{"formula": "4H-SiC", "sg": "P63mc, #186", "case": "substitutional boron impurity at the carbon site adjacent to a substitutional arsenic impurity at the silicon site, 4H polytype, charge +1, spin 1/2, on the quasi-cubic site of C and the quasi-cubic site of Si, about C1 symmetry, nucleus: Si with 3 C at 1.88 to 1.89 Å and 1 B at 1.93 Å, 1.93 Å from the atom with the most spin", "xc": "HSE06", "remark": "probably depends on the cell's size", "net spin within the atom's Voronoi cell [electrons]": 0.001, "s-projected spin magnetization within the atom's PAW sphere [electrons]": -0.002, "site-projected net spin of p character (PAW sphere) [electrons]": -0.005, "Nd↑ − Nd↓ in the atom's PAW sphere [electrons]": 0.005}
{"formula": "m-HfO2", "case": "substitutional lead impurity at the hafnium site, charge +1, spin 1/2, about C1 symmetry, nucleus: Pb with 7 O at 2.10 to 2.35 Å, part of the defect, 2.35 Å from the atom with the most spin", "xc": "PBEsol on HSE06 geometries", "net spin within the atom's Voronoi cell [electrons]": -0.003}